r2SCAN meta-GGA gives BaO6Sr2Te (I-4) a magnetic moment of 0.00 Bohr magnetons per atom.
r2SCAN meta-GGA gives Cu5O10Rb4 (Fmmm) a magnetic moment of 0.05 Bohr magnetons per atom.
r2SCAN meta-GGA predicts that CuLa2O6Sc (P2_1/c) has a magnetic moment of 0.00 Bohr magnetons per atom.
HSE06 hybrid DFT gives GaLuO3 (R-3) a magnetic moment of 0.00 Bohr magnetons per atom.
GGA-PBE gives B2IrNaPt (Fdd2) a magnetic moment of 0.00 Bohr magnetons per atom.
GGA-PBE gives F6Li2Sn (C2/m) a magnetic moment of 0.00 Bohr magnetons per atom.
r2SCAN meta-GGA predicts that C2TaTi (P6_3/mmc) has a magnetic moment of 0.00 Bohr magnetons per atom.
r2SCAN meta-GGA gives C3N3NbTl (P-3m1) a magnetic moment of 0.00 Bohr magnetons per atom.
GGA-PBE predicts that I3PZn3 (C222_1) has a magnetic moment of 0.00 Bohr magnetons per atom.
r2SCAN meta-GGA predicts that K3YV2O8 (P-3m1) has a magnetic moment of 0.00 Bohr magnetons per atom.
r2SCAN meta-GGA predicts that NbAlB (Cmcm) has a magnetic moment of 0.00 Bohr magnetons per atom.
r2SCAN+D3 gives Li3O4V (I-42m) a magnetic moment of 0.00 Bohr magnetons per atom.